Computed values

MgZnO2 (Pmc21) with W on 6.25% of the Zn sites (1.3×10²¹ cm⁻³), ordered alloy, periodic array of neutral dopants, at the undoped r2SCAN lattice, site symmetry 1, no spin-orbit coupling by HSE06 on r2SCAN geometries (remark: not checked against measurements; another form is close in energy, and other methods may prefer it) -> centre energy of the second-lowest minority-spin W d band in the conduction band relative to E$_v$ 6.93 eV, lower edge of the second-lowest minority-spin W d band in the conduction band relative to the VBM 6.79 eV, E$_{top}$ of the second-lowest minority-spin W-d resonance in the conduction band, relative to the valence-band maximum 7.13 eV, occupation of the second-lowest minority-spin W d level in the CB 0.0 %, on-site W weight of the 2nd-lowest minority-spin W d state in the CB 37 %